Computed values

## C18H4F4N4Te4 [P-1]
r2SCAN+D4 results
ΔH_f: -0.02 eV/atom

## Pt2Hf2S6TeSe [P1, #1]
LDA results
remark: doubtful: it includes the strain energy of another functional's geometry
ΔH_f: -1.07 eV/atom

## IrPtNi2Al4 [I4mm]
HSE06 results
remark: doubtful: it includes the strain energy of another functional's geometry
ΔH_f: -0.91 eV/atom

## Chevrel-phase Mo3Te4
PET-MAD-S 1.6 (machine-learned potential) results
ΔH_f: -0.30 eV/atom

## Cd4Pb2Se3Te3 [Cm, #8]
LDA results
remark: doubtful: it includes the strain energy of another functional's geometry
ΔH_f: -0.30 eV/atom

## SbVO4 [I4_1/a, #88]
SCAN results
ΔH_f: -2.04 eV/atom

## AlInAsSb [Pmmn, #59]
N12 results
ΔH_f: 0.04 eV/atom

## In2Sn3S3Te3 [R3m]
MACE-MPA-0 (machine-learned potential) results
remark: doubtful: it includes the strain energy of another functional's geometry
ΔH_f: -0.32 eV/atom

## InHg2AgSe2S2 [P1, #1]
AM05 results
remark: doubtful: it includes the strain energy of another functional's geometry
ΔH_f: -0.34 eV/atom

## PbSn3Au2Sr3 [P1, #1], P1 order with 50% unlike pairs
PBEsol results
ΔH_f: -0.64 eV/atom

## MoNbO5 [Pmma, #51]
r2SCAN results
ΔH_f: -2.38 eV/atom

## Zr3PtNiCuAl3 [P-6]
mBEEF results
ΔH_f: -0.83 eV/atom

## MgCaLi2Br6 [R3, #146]
PBEsol results
ΔH_f: -1.80 eV/atom

## Sc4Sr2BaO9 [R-3m, #166]
mBEEF results
ΔH_f: -3.51 eV/atom

## CdB2O3F2 [P31m, #157]
rev-vdW-DF2 results
ΔH_f: -2.39 eV/atom

## AlCuZr [Imma, #74]
MACE-MPA-0 (machine-learned potential) results
ΔH_f: -0.42 eV/atom